DFT results

Calculations on monoclinic YAl2AsSe6 (Pc, no. 7) with r²SCAN+rVV10 yield a mass density of 4.32 g/cm³, a formation energy ΔE_cp relative to the most competing phases of 40 meV atom⁻¹ and an atomization energy per atom of 4.15 eV/atom.
Calculations on orthorhombic Ag3PS4 (Pmn21, no. 31) with r²SCAN, static, by perturbation theory yield a zero-frequency second-order non-linear optical coefficient d of the powder of 8.80 pm/V and a static-limit second-order nonlinear coefficient d for identical polarisations at the optimum orientation of 17.19 pm/V.
With PBEsol against the same mixture, we obtain for orthorhombic LiCa2Pd2 (Immm, no. 71) (compare: mixture) a PBEsol energy relative to the mixture of competing phases of -20 meV atom⁻¹.
Calculations on cubic KBaIrH6 (F-43m, no. 216) with r²SCAN, of the electrons alone, at long wavelengths yield an index of refraction of 1.826 and a birefringence δ of 0.000.
With r²SCAN, we obtain for Na3Al3(BO3)4 (I-43d) a total (electronic + ionic) dielectric constant of 4.8.
With r²SCAN, we obtain for tetragonal MgAg7 (I4/mmm, no. 139) a V/N of 17.4 Å³/atom.
With r²SCAN, we obtain for hexagonal Ca2ZnGe3 (P63/mmc, no. 194) a formation energy of -0.57 eV/atom.
Calculations on tetragonal Rb2NaSbCl6 (I4/m, no. 87) with r²SCAN+rVV10 yield a mass density of 3.02 g/cm³ and an atomization energy per atom of 3.16 eV/atom.
Calculations on RbIrPbH6 (F-43m) with PBEsol yield a computed VBM–CBM gap of 2.05 eV.
With the Bethe-Salpeter equation (on r²SCAN's bands), we obtain for NaBa3S3Br (R3m) a BSE binding energy of the lowest singlet exciton of 0.370 eV and a ΔE_ST of 15.8 meV.
Calculations on Li4Al3Si3O12Br sodalite with r²SCAN+rVV10 yield a mass density of 2.56 g/cm³, a formation energy ΔE_cp relative to the most competing phases of 2 meV atom⁻¹ and an atomization energy per atom of 5.90 eV/atom.
With rev-vdW-DF2, we obtain for triclinic MoTe4I (P-1, no. 2) a total magnetic moment per atom of 0.00 μ_B/atom.
With r²SCAN, we obtain for LiPd (Cmmm) a total magnetic moment per atom of 0.00 μ_B/atom.
Calculations on SrCo2BP (I4mm) with r²SCAN+rVV10 yield a total magnetic moment per atom of 0.00 μ_B/atom.
Calculations on orthorhombic Ag2SrGeS4 (I222, no. 23) with HSE06 yield a computed lowest direct bandgap of 1.66 eV.
With HSE06, we obtain for triclinic TlGa2AsSe6 (P1, no. 1) a computed VBM–CBM gap of 1.91 eV.